Computed values

- amorphous oxide with a metal composition of In:Ga:Zn = 10:1:1, O atom (neighbours Zn at 1.96 Å (which has 5 O), In at 2.11 Å (6 O), In at 2.13 Å (3 O); 3.06 Å from the defect) at an O vacancy holding one H (charge -1; as H on metal; the missing O was bonded to 3 In and 1 Zn; nearest metals In at 1.7 Å, In at 2.0 Å, In at 2.3 Å, In at 3.5 Å and In at 3.9 Å): HSE06 on r²SCAN geometries (remark: such values missed their lab check; a learned potential made the glass; it may ionize in a larger cell; metals trap two of the electrons, and in HSE06 such forms are almost never as stable as charge +1) quadrupole coupling C_Q of ¹⁷O 4.76 MHz, field-gradient asymmetry η 0.79
- low quartz (silica), Ag(i), in its lowest form at each charge: r2SCAN meta-GGA (remark: the supercell may bias an open shell's anisotropy; not checked against measurements) lowest principal value of the elastic dipole (positive if it expands the crystal) (charge +2, Fermi level at the valence band top) -0.6 eV, middle principal value of the elastic dipole (positive if it expands the crystal) (charge +2, Fermi level at the valence band top) 0.5 eV, highest principal value of the elastic dipole (positive if it expands the crystal) (charge +2, Fermi level at the valence band top) 6.2 eV
- the reaction 6 Al(C2H5)3(g) + 1/2 [ScI3]2(g) → Al3Sc(s) + 3 Al(C2H5)2I(g) + 12 C2H4(g) + 6 H2(g): ωB97M-V with measured sublimation enthalpies and rev-vdW-DF2's formation energy of the solid (remark: this method missed its lab check) reaction enthalpy at 298 K 9.49 eV
- gaseous [AlMe2Cl]2, name: chlorodimethylaluminium dimer: ωB97M-V without VV10//ωB97X-D3(BJ) dipole moment 0.00 D
- pair of neutral Cr and Tl atoms in vacuum, lowest electronic state found, the interaction energy over the bare nuclei's repulsion: scalar-relativistic r²SCAN (remark: not checked against measurements) screening function (0.7 Å apart) 0.0193, screening function (0.8 Å apart) 0.0130, screening function (0.9 Å apart) 0.00907
- a-Si3N4 with 4.3 NH2/nm² and 4.3 NH/nm², reaction N-H* + ZrCp(NMe2)3 → N-Zr(C5H5)(NMe2)2* + HNMe2 (ZrCp(NMe2)3 = (cyclopentadienyl)tris(dimethylamido)zirconium), 1.16 nm² cell: r²SCAN+rVV10 (remark: one patch of a glass that a learned potential made; the slab has a lower form) Bader charge of the reacting H atom at the transition state 0.47 e, Bader charge of the reacting Zr atom at the transition state 2.32 e
- clean Al(111), Cl atom (bonded to Al of the surface) of the adsorbed product of the step MoO2Cl2 → MoO2Cl* + Cl*, coverage 0.91 per nm²: r²SCAN ΔSCF on r²SCAN+rVV10 geometries (remark: its lab check passed, but had no case like this; not fully relaxed in its magnetic state; the product may have lower forms) core-level Cl 2p3/2 binding energy (from the Fermi level, calibrated to one measured line) 198.17 eV
- Hf2Si2O5N2 in non-crystalline form, reaction Si-O + H2O → Si-OH + H-O of one molecule with one Si-O bond, at one 1.62 Å bond picked for a low transition state and for a low product, with the attacked Si bonded to 3 O and 1 N, and the leaving O to 2 Si at an angle of 132° to the bond: r²SCAN on r²SCAN+rVV10 geometries (remark: not checked against measurements; a learned potential made the glass; other bonds change too; the search is unsure in glasses with a metal; includes a lasting rearrangement of the glass) energy of the molecule beside the bond before it reacts (relative to the free gas and the empty glass) -1.25 eV
- cubic boron arsenide, Ga(B), neutral, 1e20 defects/cm³: PBEsol (partly with r²SCAN force constants) + T-matrix and Boltzmann transport (remark: the same calculation in r2SCAN missed its lab check) mean phonon-defect scattering rate (1.5 THz) 0.31 ns⁻¹, mean phonon-defect scattering rate (2 THz) 1.3 ns⁻¹, mean phonon-defect scattering rate (3 THz) 44 ns⁻¹, mean phonon-defect scattering rate (4 THz) 91 ns⁻¹, mean phonon-defect scattering rate (6 THz) 46 ns⁻¹, mean phonon-defect scattering rate (8 THz) 23 ns⁻¹
- reaction AlCl3* → AlCl2* + Cl* on Al/Ni-terminated NiAl(110) precovered with 7.5 Cl per nm², 0.94 nm² cell: rev-vdW-DF2 (remark: the barrier may be too high, as the path starts above the reactants' lowest state; the saddle has no imaginary mode on a rigid slab) Al-Cl distance in the transition state (breaking bond) 3.18 Å, net Bader charge on the adsorbate in the transition state -0.20 e, zero-point correction to the forward barrier -0.01 eV
- amorphous In-Ga mixed oxide with a molar In-to-Ga ratio of 1:1, 15 O atoms (those within 4 Å of the defect) at an O vacancy holding one H (charge -1; as H on metal; the missing O was bonded to 1 In and 2 Ga; nearest metals Ga at 1.9 Å, Ga at 2.0 Å, In at 2.2 Å, In at 3.1 Å and Ga at 3.2 Å): r2SCAN meta-GGA (remark: not checked against measurements; a learned potential made the glass; it may ionize in a larger cell; metals trap two of the electrons, and in HSE06 such forms are almost never as stable as charge +1; without the cell's charged background, about 0.2 eV higher per unit of positive charge) mean initial-state O 1s binding-energy shift (relative to the same atoms without the defect) -0.02 eV
- amorphous Al2O3 with 7.2 OH per nm², tetrakis(dimethylamido)molybdenum adsorbed on a full inhibitor layer of (dimethylamino)trimethylsilane (bound by SiMe3(NMe2) + H* → SiC3H9* + C2H7N; 2.7 per nm²), 1.11 nm² cell: HSE06-D3(BJ)//r²SCAN+rVV10 (remark: not checked against measurements; one patch of a glass that a learned potential made; the slab has a lower form) molecular adsorption energy (negative if bound) -0.75 eV
- GaN (gallium nitride), N(i), net spin 2 μB at charge +1 and 1 μB at charge 0: r²SCAN + one-dimensional multiphonon theory with HSE06 coupling (remark: from an extrapolated curve; other routes probably dominate; such values missed their lab check badly, and real capture can be far faster) direct multiphonon capture cross-section at 300 K (electron capture at charge +1) 2.3e-15 cm²
- TiRhSi (Pnma), r2SCAN structure, axes b < a < c: LAK + Boltzmann transport with a constant mean free path (remark: the same calculation in r2SCAN missed its lab check) apparent carrier density from the size of the mean Hall coefficient at 295 K 8.42 ×10²² cm⁻³, Hall mobility at 295 K per nm of mean free path 0.479 cm²/(V s)
- reaction Ru(tmm)(CO)3* + O* → Ru(CO)3* + CH2C(CH2)CH2O* on Ru(0001) precovered with 10.1 O per nm², 1.59 nm² cell, tmm: trimethylenemethane: rev-vdW-DF2 (remark: this method missed its lab check on clean surfaces' barriers; the barrier may be far too high, as the path may not begin at the reactant's lowest pose; the barrier may be too low, as DFT didn't follow the whole path; DFT didn't follow the whole path) activation barrier from the separately adsorbed reactants 2.25 eV
- bare m-ZrO2(-111) surface, C atom (bonded to O and 2 C) of intact adsorbed hexafluoroacetylacetone (enol), coverage 0.75 per nm²: PBEsol ΔSCF on r²SCAN+rVV10 geometries (remark: not checked against measurements; at best metastable, as a reacted form is lower) core-level C 1s binding-energy shift (relative to C bonded to O and 2 C in gaseous Hhfac, 1.23, 1.43 and 1.54 Å from its heavy neighbours) -2.50 eV
- SnCl2 + Cl⁺ + 2e⁻ channel in the electron ionization of gas-phase SnCl3: CCSD(T)//ωB97X-D3(BJ) (remark: not checked against measurements) thermochemical threshold energy at 0 K 14.67 eV
- am-In2O3, O atom (bonded to 4 In at 2.11 to 2.21 Å) (the higher in coupling of 2 such), defect-free, quenched sample 2: r²SCAN with semicore states (remark: such values missed their lab check; a learned potential made the glass) quadrupole coupling C_Q of ¹⁷O 2.01 MHz
- adsorption system of XeF2 on hydroxylated Y2O3(111) (bixbyite), 3.1 bridging OH nm^-2, coverage 0.52 per nm², intact: ωB97M-V//r²SCAN+rVV10 (remark: not checked against measurements; at best metastable, as a reacted form is lower in r2SCAN+rVV10) adsorption energy (negative if bound) -0.62 eV
- O vacancy near the interface of a SiO2 layer on the polar faces of GaN, 0.7 Å into the amorphous SiO2 from interface 1, the Ga face, (0001), of GaN against SiO2, total charge +1, reaction: H in the O vacancy → the vacancy + H on a nearby anion: r2SCAN meta-GGA (remark: one path at one site in one model; not checked against measurements) forward barrier 2.25 eV, reverse barrier 1.58 eV, reaction energy (final less initial state) 0.67 eV
- a-InGaZnO4 at a low density of 5.53 g/cm³, O atom (bonded to 1 In and 2 Ga; 3.75 Å from the defect) at an O vacancy (charge +2; the missing O was bonded to 2 In, 1 Ga and 1 Zn; nearest metals Ga at 2.0 Å, Zn at 2.0 Å, In at 2.2 Å, In at 2.7 Å and In at 2.8 Å): LAK on r²SCAN geometries (remark: such values missed their lab check; a learned potential made the glass) quadrupole coupling C_Q of ¹⁷O 4.21 MHz
- gas-phase dissociative ionization e⁻ + SnCl3(OiPr) → SnCl2(OiPr) + Cl⁺ + 2 e⁻: PBE0-D3(BJ)//ωB97X-D3(BJ) (remark: not checked against measurements) thermochemical threshold energy at 0 K 16.49 eV
- clean AlN(10-10), Cl atom (bonded to Si, and to Al of the surface; one of 2 alike) of intact adsorbed SiH2Cl2, coverage 1.08 per nm²: HSE06 ΔSCF on r²SCAN+rVV10 geometries (remark: not checked against measurements; at best metastable, as a reacted form is lower) core-level Cl 2p3/2 binding-energy shift (relative to Cl bonded to Si in gaseous SiH2Cl2) 0.04 eV
- lanthanum–aluminum co-doped tetragonal Hf0.5Zr0.5O2 (P42/nmc), on 3.12% and 3.12% of cation sites respectively, with 1.56% of O sites vacant as compensation, stress-free, one quasi-random Hf15Zr15LaAlO63 cell: r²SCAN+rVV10 (remark: the tetragonal cell is distorted, and is tetragonal only on average) effective coordination number of La 8.9, mean bond length of La 2.516 Å, effective coordination number of Hf 6.8, mean bond length of Hf 2.143 Å, effective coordination number of Zr 6.6, mean bond length of Zr 2.139 Å